Calculated properties

Task: estimate the transition-state theory on r2SCAN+rVV10 result for a single Cu adatom at an Ag-substituted B-type step of Cu(111), with every second edge atom replaced by Ag (remark: this method missed its lab check on barriers; the adatom is metastable, as it's lower once it enters or rearranges the surface; the added element's arrangement is assumed).
Answer: single-path rate of adatom descent at the step via the hopping mechanism at 25 °C 0.90 s⁻¹, single-path rate of adatom descent at the step via the hopping mechanism at 100 °C 290 s⁻¹, single-path rate of adatom descent at the step via the hopping mechanism at 250 °C 210000 s⁻¹ and single-path rate of adatom descent at the step via the hopping mechanism at 400 °C 8e+06 s⁻¹